DFT results

With PBEsol on HSE06 geometries, we obtain for W on In's site in InGaZnO4 (space group P2/m) (Ga and Zn ordered in rows, charge +2, spin 1/2, on the In site with 6 O at a mean 2.19 Å, about Ci symmetry) (remark: sensitive to the k-mesh) a net spin on all the Ga atoms of 0.01 electrons, a net spin on all the In atoms of 0.07 electrons, a net spin on all the O atoms of 0.26 electrons, a net spin on all the W atoms of 0.65 electrons and a net spin on all the Zn atoms of 0.01 electrons.
With HSE, we obtain for Zn on Ga's site next to Zn on Ga's site in beta-Ga2O3 (space group C2/m) (charge -1, spin 1/2, on the Ga site with 4 O at a mean 1.84 Å and the Ga site with 4 O at a mean 1.84 Å, about Cs symmetry) a net spin on all the Ga atoms of -0.01 electrons, a net spin on all the O atoms of 1.00 electrons and a net spin on all the Zn atoms of 0.01 electrons.